{"formula": "La4Zn4Al3In", "sg": "Pm", "case": "under uniaxial strain of -0.75% in the [100] direction", "xc": "DFT-r2SCAN", "volume [Å³ per atom]": 23.6}
{"formula": "Ag4Zn2SnSiO8", "sg": "P1", "case": "-2.4% biaxial strain in the (100) plane, other dimensions held", "xc": "DFT-PBEsol", "theoretical band gap [eV]": 0.00}
{"formula": "β-PbO", "case": "at 1 gigapascals", "xc": "HSE06+D3", "theoretical band gap [eV]": 2.99, "expt.": "PbO (massicot, Pbcm) at ambient pressure: band gap = 2.8 eV"}
{"formula": "ZrSnPt2Se8", "sg": "P1", "case": "ε_biax = +2% in the (001) plane", "xc": "r2SCAN+rVV10", "energy relative to the unstrained cell [meV/atom]": 4.908, "mean in-plane stress, positive in tension [GPa]": 1.642}
{"formula": "InGa3As2Sb2", "sg": "Pmm2", "xc": "SCAN", "remark": "doubtful: it includes the strain energy of another functional's geometry", "energy of formation [eV per atom]": -0.22}
{"formula": "Fe6AlSn", "sg": "P4/mmm", "xc": "DFT-PBEsol", "lattice constant a [Å]": 4.048, "lattice constant c [Å]": 5.919, "density [g/cm³]": 8.230, "mean distance to the nearest neighbour [Å]": 2.483}
{"formula": "BaPdAuGa", "sg": "R3m", "xc": "r2SCAN+SOC", "density of states within about 0.2 eV of the Fermi level [states/eV per atom]": 0.501}
{"formula": "NbNO2F6", "sg": "C2/m", "xc": "r2SCAN+D3(BJ)", "energy of formation [eV per atom]": -2.24}